Calculated properties

CdZn3Se8 [R-3] by MACE-MPA-0 (machine-learned potential) → shear modulus (VRH average) 21.25 GPa, isotropic Young's modulus in the Voigt–Reuss–Hill (VRH) scheme 56.46 GPa, maximum phonon frequency at Γ (simulation cell) 252.7 cm-1, E_mix (ref. CdSe2 and ZnSe2, both Pa-3) 4.945 meV/atom, VRH Poisson's ratio 0.328, polycrystalline P-wave velocity 3.821 km/s
AlCoNb [Pnma] by MACE-MPA-0 (machine-learned potential) → shear modulus (VRH average) 40.45 GPa, isotropic Young's modulus in the Voigt–Reuss–Hill (VRH) scheme 112.8 GPa, VRH Poisson's ratio 0.394, polycrystalline P-wave velocity 5.802 km/s, S-wave velocity of the polycrystalline material 2.429 km/s, θD^el 335.9 K
MgCu2In [Fm-3m] by PET-OMat-S (machine-learned potential) → shear modulus (VRH average) 32.17 GPa, isotropic Young's modulus in the Voigt–Reuss–Hill (VRH) scheme 85.60 GPa, C11 99.65 GPa, C12 76.40 GPa, C44 61.71 GPa, VRH Poisson's ratio 0.331
TiZrAg2Y2S8 [C2/m] by PET-OMat-S (machine-learned potential) → shear modulus (VRH average) 22.17 GPa, isotropic Young's modulus in the Voigt–Reuss–Hill (VRH) scheme 59.42 GPa, maximum phonon frequency at Γ (simulation cell) 330.6 cm-1, E_mix (ref. YAgZrS4 and YAgTiS4, both Imma) 3.296 meV/atom, VRH Poisson's ratio 0.340, polycrystalline P-wave velocity 4.750 km/s
Hg2ZnO3 [Cmc21] by PBEsol → shear modulus (VRH average) 10.68 GPa, isotropic Young's modulus in the Voigt–Reuss–Hill (VRH) scheme 31.00 GPa, VRH Poisson's ratio 0.451, polycrystalline P-wave velocity 3.581 km/s, S-wave velocity of the polycrystalline material 1.069 km/s, θD^el 146.3 K
RhSbS3 [P21/m] by PET-MAD-S 1.6+D3(BJ) (machine-learned potential) → shear modulus (VRH average) 25.21 GPa, isotropic Young's modulus in the Voigt–Reuss–Hill (VRH) scheme 64.12 GPa, VRH Poisson's ratio 0.272
Co5Ni [P-62m] by MEAM (force field) → shear modulus (VRH average) 86.24 GPa, isotropic Young's modulus in the Voigt–Reuss–Hill (VRH) scheme 226.4 GPa, C11 323.8 GPa, C12 144.1 GPa, C13 136.1 GPa, C33 330.8 GPa
Al4In2As3Sb3 [Cm] by PET-OMat-S (machine-learned potential) → shear modulus (VRH average) 27.35 GPa, isotropic Young's modulus in the Voigt–Reuss–Hill (VRH) scheme 69.59 GPa, VRH Poisson's ratio 0.272, Vickers hardness predicted by an empirical model 4.130 GPa
AlIn2GaSe2S2 [Cm] by PET-MAD-S 1.6+D3(BJ) (machine-learned potential) → shear modulus (VRH average) 17.39 GPa, isotropic Young's modulus in the Voigt–Reuss–Hill (VRH) scheme 43.44 GPa, maximum phonon frequency at Γ (simulation cell) 392.6 cm-1, VRH Poisson's ratio 0.249
Co2Zr3Mg [P4/mmm] by EAM (force field) → shear modulus (VRH average) 39.67 GPa, isotropic Young's modulus in the Voigt–Reuss–Hill (VRH) scheme 106.6 GPa, C11 156.5 GPa, C12 83.95 GPa, C13 101.7 GPa, C33 131.6 GPa
NiPd2Co2 [R3m] by PET-OMat-S (machine-learned potential) → shear modulus (VRH average) 75.05 GPa, isotropic Young's modulus in the Voigt–Reuss–Hill (VRH) scheme 198.2 GPa, C11 313.1 GPa, C12 136.2 GPa, C13 110.2 GPa, C33 315.3 GPa
MgCu2Au [F222] by PET-MAD-S 1.6 (machine-learned potential) → shear modulus (VRH average) 37.50 GPa, isotropic Young's modulus in the Voigt–Reuss–Hill (VRH) scheme 100.6 GPa, VRH Poisson's ratio 0.341, polycrystalline P-wave velocity 3.938 km/s, S-wave velocity of the polycrystalline material 1.933 km/s, θD^el 265.6 K
BiCoRbCl6 [P312] by SevenNet-0 (machine-learned potential) → shear modulus (VRH average) 5.61 GPa, isotropic Young's modulus in the Voigt–Reuss–Hill (VRH) scheme 15.29 GPa, C11 33.06 GPa, C12 21.70 GPa, C13 13.07 GPa, C33 18.56 GPa
Cu2Au4Ba3 [C2/m] by MACE-MPA-0 (machine-learned potential) → shear modulus (VRH average) 17.03 GPa, isotropic Young's modulus in the Voigt–Reuss–Hill (VRH) scheme 44.83 GPa, VRH Poisson's ratio 0.316, polycrystalline P-wave velocity 2.704 km/s, S-wave velocity of the polycrystalline material 1.402 km/s, θD^el 153.4 K
Ni2Co2Ir4Al3Sc5 [Pm] by SevenNet-0 (machine-learned potential) → shear modulus (VRH average) 26.80 GPa, isotropic Young's modulus in the Voigt–Reuss–Hill (VRH) scheme 76.23 GPa, maximum phonon frequency at Γ (simulation cell) 282.6 cm-1, VRH Poisson's ratio 0.422, polycrystalline P-wave velocity 4.688 km/s, S-wave velocity of the polycrystalline material 1.720 km/s
Ag2Al2S3Te [C2] by PET-OMAD-S (machine-learned potential) → shear modulus (VRH average) 17.94 GPa, isotropic Young's modulus in the Voigt–Reuss–Hill (VRH) scheme 49.02 GPa, VRH Poisson's ratio 0.367
AlGa3Se4TeS [Pm] by PET-OMat-S+D3(BJ) (machine-learned potential) → shear modulus (VRH average) 18.72 GPa, isotropic Young's modulus in the Voigt–Reuss–Hill (VRH) scheme 45.80 GPa, maximum phonon frequency at Γ (simulation cell) 457.3 cm-1, E_mix (ref. Ga4Se4TeS and Al4Se4TeS, both Pmm2) 0.913 meV/atom, VRH Poisson's ratio 0.223, polycrystalline P-wave velocity 3.492 km/s
In3PSb2 [Cm] by PBEsol → shear modulus (VRH average) 22.61 GPa, isotropic Young's modulus in the Voigt–Reuss–Hill (VRH) scheme 58.70 GPa, VRH Poisson's ratio 0.298, Vickers hardness predicted by an empirical model 3.414 GPa, polycrystalline P-wave velocity 3.791 km/s, S-wave velocity of the polycrystalline material 2.033 km/s
LiRbTeCl6 [P312] by PBEsol → shear modulus (VRH average) 5.65 GPa, isotropic Young's modulus in the Voigt–Reuss–Hill (VRH) scheme 14.84 GPa, C11 24.45 GPa, C12 10.83 GPa, C13 9.22 GPa
Zn4Rh4Mg3Li [Cm] by PET-MAD-S 1.6 (machine-learned potential) → shear modulus (VRH average) 50.76 GPa, isotropic Young's modulus in the Voigt–Reuss–Hill (VRH) scheme 132.0 GPa, maximum phonon frequency at Γ (simulation cell) 408.3 cm-1, E_mix (ref. MgRhZn and LiRhZn, both Amm2) 16.06 meV/atom, VRH Poisson's ratio 0.300, polycrystalline P-wave velocity 4.925 km/s
TiCsO6I [P312] by SevenNet-l3i5 (machine-learned potential) → shear modulus (VRH average) 20.17 GPa, isotropic Young's modulus in the Voigt–Reuss–Hill (VRH) scheme 53.25 GPa, C11 130.4 GPa, C12 66.40 GPa, C13 16.79 GPa, C33 52.05 GPa
Ga2Cd2Ag2TeSe5 [P1] by PET-OMat-S (machine-learned potential) → shear modulus (VRH average) 15.68 GPa, isotropic Young's modulus in the Voigt–Reuss–Hill (VRH) scheme 42.07 GPa, maximum phonon frequency at Γ (simulation cell) 245.4 cm-1, E_mix (ref. AgCdGaTe3 and AgCdGaSe3, both Cc) -1.442 meV/atom, VRH Poisson's ratio 0.342, polycrystalline P-wave velocity 3.474 km/s
Mo3Nb [Immm] by PET-OMAD-S (machine-learned potential) → shear modulus (VRH average) 81.84 GPa, isotropic Young's modulus in the Voigt–Reuss–Hill (VRH) scheme 219.9 GPa, VRH Poisson's ratio 0.343, polycrystalline P-wave velocity 5.852 km/s, S-wave velocity of the polycrystalline material 2.859 km/s, θD^el 381.1 K
Zn3Hg2Se3STe [Pm] by Stillinger-Weber (force field) → shear modulus (VRH average) 27.20 GPa, isotropic Young's modulus in the Voigt–Reuss–Hill (VRH) scheme 72.25 GPa, maximum phonon frequency at Γ (simulation cell) 404.4 cm-1, E_mix (ref. Hg2Zn3Se4Te and Hg2Zn3S4Te, both R3m) 2.313 meV/atom, VRH Poisson's ratio 0.328, polycrystalline P-wave velocity 4.041 km/s